DFT results

a Si dangling bond with back-bonds to two Si and one Ge near the interface between the HfO2/SiO2 bilayer and Si0.75Ge0.25(001) pseudomorphic to Si (0.4 Å into the Si0.75Ge0.25 from interface 1, the upper (001) face of Si0.75Ge0.25 against SiO2, total charge 0, reaction: Si-H → bare Si + H on a nearby anion) was studied in RPBE (remark: one path at one site in one model; the same calculation in HSE06 missed its lab check), where its forward reaction barrier equals 2.47 eV, its back-reaction barrier, E_b,rev equals 0.42 eV and its total-energy change from initial to final state equals 2.05 eV.